Q: What does DD-PBE0 on HSE06 geometries give for Sb on Ga's site in InGaZnO4 (P2/m) (Ga and Zn ordered in rows, charge +1, spin 1/2, about Cs symmetry, nucleus: Ga with 4 O at 1.87 to 1.91 Å, 3.28 Å from the atom with the most spin) (remark: this charge is never the stable one; the isotropic part lacks core polarization)?
A: The isotropic ⁶⁹Ga hyperfine coupling a is 42.1 MHz and the axial ⁶⁹Ga hyperfine coupling b (A∥ = a + 2b) is 1.32 MHz.

Q: What does DD-PBE0 on HSE06 geometries give for a nearest-neighbor V_{N}–Fe_{Ga} pair in gallium mononitride (GaN) (charge +3, spin 5/2, about C3v symmetry, nucleus: Ga with 4 N at 1.91 to 2.00 Å and 1 Fe at 2.71 Å, 2.71 Å from the atom with the most spin, mean of 3 alike) (remark: the isotropic part lacks core polarization)?
A: The isotropic ⁶⁹Ga hyperfine coupling a is 2.66 MHz and the axial ⁶⁹Ga hyperfine coupling b (A∥ = a + 2b) is 1.02 MHz.

Q: What does PBEsol on HSE06 geometries give for a nearest-neighbor O_{i}–O_{i} pair in beta-gallium sesquioxide (C2/m) (charge -1, spin 1/2, about Ci symmetry, nucleus: Ga with 6 O at 1.93 to 2.13 Å, 2.6 Å from the atom with the most spin, mean of 2 alike) (remark: this charge is never the stable one; the isotropic part lacks core polarization)?
A: The isotropic ⁶⁹Ga hyperfine coupling a is -6.30 MHz and the axial ⁶⁹Ga hyperfine coupling b (A∥ = a + 2b) is 0.81 MHz.